First-principles data

compound  symmetry  method  result
ZnSiAsP  Cc  DFT (r2SCAN)  elastic constant C$_{11}$ 164 GPa; elastic constant C$_{12}$ 28.9 GPa; elastic constant C$_{13}$ 61.9 GPa; elastic constant C$_{22}$ 163 GPa; elastic constant C$_{23}$ 61.9 GPa; elastic constant C$_{33}$ 133 GPa
intermetallic Mg$_{3}$RhAu$_{2}$In$_{3}$  P$\bar{6}$2m  DFT (r2SCAN)  elastic constant C$_{11}$ 144 GPa; elastic constant C$_{12}$ 81.5 GPa; elastic constant C$_{13}$ 70.2 GPa; elastic constant C$_{33}$ 77.4 GPa; elastic constant C$_{44}$ 41.1 GPa